LaCuSe3 [R-3c] | AM05 | electronic DOS in a window of about ±0.4 eV centered on the Fermi energy 0.407 states/eV per atom
Pd$_6$AlSn [Amm2] | DFT (r2SCAN) | electronic DOS in a window of about ±0.4 eV centered on the Fermi energy 0.611 states/eV per atom
HfTa2W8 [C2/m], +1.5% uniaxial strain along [001] | HSEsol | electronic DOS in a window of about ±0.4 eV centered on the Fermi energy 0.405 states/eV per atom | E$_{strain}$ 3.421 meV atom⁻¹ | axial stress under uniaxial loading (tensile positive) 4.543 GPa
HfVO4 [I41md], +1.5% uniaxial strain along [100] | DFT (r2SCAN) | electronic DOS in a window of about ±0.4 eV centered on the Fermi energy 0.247 states/eV per atom | spin polarisation in the vicinity of the Fermi level 99.95 % | largest local magnetic moment (spin contribution) 1.051 μ_B | E$_{strain}$ 3.002 meV atom⁻¹ | axial stress under uniaxial loading (tensile positive) 6.053 GPa